With r²SCAN with spin–orbit coupling, we obtain for Ir₃Si (#140) (r²SCAN geometry) a ballistic-limit conductance per cross-sectional area, current crossing the (001) plane of 0.355 ×10¹⁵ S/m², a ballistic-limit conductance per cross-sectional area, current crossing the (100) plane of 0.329 ×10¹⁵ S/m², a ballistic-limit conductance per cross-sectional area, current crossing the (110) plane of 0.333 ×10¹⁵ S/m², a ballistic-limit conductance per cross-sectional area, current crossing the (101) plane of 0.338 ×10¹⁵ S/m² and a ballistic-limit conductance per cross-sectional area, current crossing the (111) plane of 0.343 ×10¹⁵ S/m².
Calculations on AuLu₂ (#62) (r2SCAN-relaxed structure, b < a < c) with DFT-PBEsol yield a ballistic-limit conductance per cross-sectional area, current crossing the (111) plane of 0.271 ×10¹⁵ S/m².
With DFT-r2SCAN, we obtain for cuprostibite (dicopper antimonide) (r²SCAN geometry) a ballistic-limit conductance per cross-sectional area, current crossing the (001) plane of 0.564 ×10¹⁵ S/m², a ballistic-limit conductance per cross-sectional area, current crossing the (100) plane of 0.690 ×10¹⁵ S/m², a ballistic-limit conductance per cross-sectional area, current crossing the (110) plane of 0.677 ×10¹⁵ S/m², a ballistic-limit conductance per cross-sectional area, current crossing the (101) plane of 0.647 ×10¹⁵ S/m² and a ballistic-limit conductance per cross-sectional area, current crossing the (111) plane of 0.652 ×10¹⁵ S/m².
Calculations on TlPt₅Si (#123) (r²SCAN geometry) with DFT-PBEsol yield a ballistic-limit conductance per cross-sectional area, current crossing the (001) plane of 0.453 ×10¹⁵ S/m², a ballistic-limit conductance per cross-sectional area, current crossing the (100) plane of 0.557 ×10¹⁵ S/m², a ballistic-limit conductance per cross-sectional area, current crossing the (110) plane of 0.555 ×10¹⁵ S/m², a ballistic-limit conductance per cross-sectional area, current crossing the (101) plane of 0.546 ×10¹⁵ S/m² and a ballistic-limit conductance per cross-sectional area, current crossing the (111) plane of 0.557 ×10¹⁵ S/m².
Calculations on Cu₄Ti (#62) (r2SCAN-relaxed structure, b < a < c) with DFT-HSE06 yield a ballistic-limit conductance per cross-sectional area, current crossing the (111) plane of 0.461 ×10¹⁵ S/m².
With DFT-PBEsol, we obtain for Tl₁₁Cd₂Cs₅ (#38) (at the r2SCAN equilibrium geometry, lattice constants ordered a < c < b) a ballistic-limit conductance per cross-sectional area, current crossing the (001) plane of 0.0358 ×10¹⁵ S/m², a ballistic-limit conductance per cross-sectional area, current crossing the (100) plane of 0.219 ×10¹⁵ S/m², a ballistic-limit conductance per cross-sectional area, current crossing the (010) plane of 0.0522 ×10¹⁵ S/m², a ballistic-limit conductance per cross-sectional area, current crossing the (110) plane of 0.210 ×10¹⁵ S/m², a ballistic-limit conductance per cross-sectional area, current crossing the (101) plane of 0.203 ×10¹⁵ S/m² and a ballistic-limit conductance per cross-sectional area, current crossing the (011) plane of 0.0422 ×10¹⁵ S/m².
Calculations on half-Heusler PtMgSb (#216) with RPBE (remark: not checked against measurements) yield a ballistic-limit conductance per cross-sectional area, current crossing the (001) plane of 0.609 ×10¹⁵ S/m², a ballistic-limit conductance per cross-sectional area, current crossing the (110) plane of 0.597 ×10¹⁵ S/m², a ballistic-limit conductance per cross-sectional area, current crossing the (111) plane of 0.623 ×10¹⁵ S/m² and a direction-averaged specific Sharvin conductance of 0.610 ×10¹⁵ S/m².
With LAK, we obtain for scandium monogermanide (#63) (remark: not checked against measurements) a ballistic-limit conductance per cross-sectional area, current crossing the (111) plane of 0.565 ×10¹⁵ S/m² and a direction-averaged specific Sharvin conductance of 0.475 ×10¹⁵ S/m².
With DFT-PBEsol, we obtain for Pt₂MoSi₃ (#26) (at the r2SCAN equilibrium geometry, lattice constants ordered a < c < b) a ballistic-limit conductance per cross-sectional area, current crossing the (111) plane of 0.343 ×10¹⁵ S/m².
Calculations on Ga₃Rh (#136) (r²SCAN geometry) with DFT-PBEsol yield a ballistic-limit conductance per cross-sectional area, current crossing the (001) plane of 0.181 ×10¹⁵ S/m², a ballistic-limit conductance per cross-sectional area, current crossing the (100) plane of 0.114 ×10¹⁵ S/m², a ballistic-limit conductance per cross-sectional area, current crossing the (110) plane of 0.116 ×10¹⁵ S/m², a ballistic-limit conductance per cross-sectional area, current crossing the (101) plane of 0.151 ×10¹⁵ S/m² and a ballistic-limit conductance per cross-sectional area, current crossing the (111) plane of 0.142 ×10¹⁵ S/m².
Calculations on In₂Au₄K (#140) (r²SCAN geometry) with DFT-HSE06 yield a ballistic-limit conductance per cross-sectional area, current crossing the (001) plane of 0.570 ×10¹⁵ S/m², a ballistic-limit conductance per cross-sectional area, current crossing the (100) plane of 0.295 ×10¹⁵ S/m², a ballistic-limit conductance per cross-sectional area, current crossing the (110) plane of 0.283 ×10¹⁵ S/m², a ballistic-limit conductance per cross-sectional area, current crossing the (101) plane of 0.474 ×10¹⁵ S/m² and a ballistic-limit conductance per cross-sectional area, current crossing the (111) plane of 0.427 ×10¹⁵ S/m².
With LAK, we obtain for platinum digermanide (#58) (r2SCAN-relaxed structure, c < a < b) a ballistic-limit conductance per cross-sectional area, current crossing the (001) plane of 0.403 ×10¹⁵ S/m², a ballistic-limit conductance per cross-sectional area, current crossing the (100) plane of 0.349 ×10¹⁵ S/m², a ballistic-limit conductance per cross-sectional area, current crossing the (010) plane of 0.480 ×10¹⁵ S/m², a ballistic-limit conductance per cross-sectional area, current crossing the (110) plane of 0.438 ×10¹⁵ S/m², a ballistic-limit conductance per cross-sectional area, current crossing the (101) plane of 0.395 ×10¹⁵ S/m² and a ballistic-limit conductance per cross-sectional area, current crossing the (011) plane of 0.420 ×10¹⁵ S/m².